r²SCAN+rVV10 predicts that Hf(NO3)4 adsorbed on a full inhibitor layer of butanethiol (bound by BuSH → C4H9* + S* + ½ H2; 2.7 per nm²) on clean W(110) (1.48 nm² supercell) (remark: the adsorbed precursor is ionized, so this holds only at about one per cell) has a closest O···H contact, O of the molecule to H of an inhibitor of 2.39 Å, a height of the precursor Hf atom above the topmost heavy atom of the undisturbed layer of 1.6 Å and a Q_Bader(adsorbate) of -0.48 e. r²SCAN+rVV10 predicts that Mo(CO)6 adsorbed on a full inhibitor layer of pyrrole (bound by pyrrole → C4H4N* + ½ H2; 4.6 per nm²) on clean Mo(110) (1.54 nm² supercell) has a closest O···H contact, O of the molecule to H of an inhibitor of 2.42 Å, a height of the precursor Mo atom above the topmost heavy atom of the undisturbed layer of 2.2 Å and a Q_Bader(adsorbate) of -0.04 e.